Si₄TeS₂ (Pmn2₁) (temperature: 300) was studied in r2SCAN+rVV10, where its lattice thermal conductivity along the c axis at 300 K (BTE, r2SCAN) equals 17.61 W/m-K. Within r2SCAN+rVV10, KBeAlAs₂ (I4̄m2) (temperature: 300) is found to have a lattice thermal conductivity along the c axis at 300 K (BTE, r2SCAN) of 1.45 W/m-K. Within r2SCAN+rVV10, Be₆SnTe₈ (P4̄2m) (temperature: 300) is found to have a lattice thermal conductivity along the c axis at 300 K (BTE, r2SCAN) of 6.63 W/m-K. Cu₂ZnSiSe₄ (I4̄) (temperature: 300) was studied in DFT (r2SCAN), where its lattice thermal conductivity along the c axis at 300 K (BTE, r2SCAN) equals 4.78 W/m-K. wurtzite SiC (temperature: 300, grain: 20) was studied in r2SCAN+rVV10, where its lattice thermal conductivity along the c axis at 300 K (BTE, r2SCAN) equals 439.67 W/m-K. Experimentally, SiC (4H, P63mc) has a thermal conductivity of 345 W/(m K) (single crystal, along c, 300 K, semi-insulating). Within DFT (r2SCAN), Mg2Mo3O8 (P63mc) (temperature: 300) is found to have a lattice thermal conductivity along the c axis at 300 K (BTE, r2SCAN) of 12.12 W/m-K. Within DFT (r2SCAN), GaAl₃N₄ (I4̄2m) (temperature: 300) is found to have a lattice thermal conductivity along the c axis at 300 K (BTE, r2SCAN) of 103.93 W/m-K. Within DFT (r2SCAN), YScO₃ (P6₃cm) (temperature: 300) is found to have a lattice thermal conductivity along the c axis at 300 K (BTE, r2SCAN) of 11.22 W/m-K. Experimentally, YScO3 (cubic sesquioxide, Ia-3) has a thermal conductivity of 4.1 W/(m K) (single crystal, undoped). Within DFT (r2SCAN), LaCuO₂ (P6₃/mmc) (temperature: 300) is found to have a lattice thermal conductivity along the c axis at 300 K (BTE, r2SCAN) of 16.13 W/m-K and a phonon thermal conductivity divided by linear expansion coefficient at 300 K from r2SCAN of 4.00 MW/m. Within r2SCAN+rVV10, HgCd3Se4 (P-4m2) (temperature: 300) is found to have a lattice thermal conductivity along the c axis at 300 K (BTE, r2SCAN) of 0.63 W/m-K. Within DFT (r2SCAN), Sr₄PtAs₂ (I4̄2d) (temperature: 300) is found to have a lattice thermal conductivity along the c axis at 300 K (BTE, r2SCAN) of 1.20 W/m-K. Ga₂Te₅ (Cmc2₁) (temperature: 300) was studied in r2SCAN+rVV10, where its lattice thermal conductivity along the c axis at 300 K (BTE, r2SCAN) equals 0.70 W/m-K. Within DFT (r2SCAN), LiBe2AlS4 (Pc) (temperature: 300, grain: 20) is found to have a lattice thermal conductivity along the c axis at 300 K (BTE, r2SCAN) of 27.29 W/m-K. Within DFT (r2SCAN), Li₃TaTe₄ (I4̄2m) (temperature: 300) is found to have a lattice thermal conductivity along the c axis at 300 K (BTE, r2SCAN) of 1.07 W/m-K. ThZr₆Ni₇In₃PbBi₃ (R3) (temperature: 300) was studied in r2SCAN+rVV10, where its lattice thermal conductivity along the c axis at 300 K (BTE, r2SCAN) equals 5.72 W/m-K. CsAgSiTe₃ (P2₁3) (temperature: 300) was studied in r2SCAN+rVV10, where its lattice thermal conductivity along the c axis at 300 K (BTE, r2SCAN) equals 0.20 W/m-K. Within DFT (r2SCAN), Cs₂AgIn₂GaTe₆ (C2/c) (temperature: 300) is found to have a lattice thermal conductivity along the c axis at 300 K (BTE, r2SCAN) of 0.22 W/m-K. Within r2SCAN+rVV10, CuAu-type InGaP₂ (temperature: 300) is found to have a lattice thermal conductivity along the c axis at 300 K (BTE, r2SCAN) of 50.85 W/m-K. In4Se2S (Pnnm) (temperature: 300) was studied in r2SCAN+rVV10, where its lattice thermal conductivity along the c axis at 300 K (BTE, r2SCAN) equals 1.44 W/m-K. Ca₆Sn₂NH (Fm3̄m) (temperature: 300) was studied in DFT (r2SCAN), where its lattice thermal conductivity along the c axis at 300 K (BTE, r2SCAN) equals 3.79 W/m-K. BiAs3O6 (P213) (temperature: 300) was studied in DFT (r2SCAN), where its lattice thermal conductivity along the c axis at 300 K (BTE, r2SCAN) equals 0.38 W/m-K. ErOCl (R3̄m) (temperature: 300) was studied in r2SCAN+rVV10, where its lattice thermal conductivity along the c axis at 300 K (BTE, r2SCAN) equals 1.41 W/m-K. Within DFT (r2SCAN), Mo₂CrB₆P₁₂ (P6̄2m) (temperature: 300) is found to have a lattice thermal conductivity along the c axis at 300 K (BTE, r2SCAN) of 53.23 W/m-K. Within r2SCAN+rVV10, PbCdSiSe₄ (Fdd2) (temperature: 300) is found to have a lattice thermal conductivity along the c axis at 300 K (BTE, r2SCAN) of 0.52 W/m-K.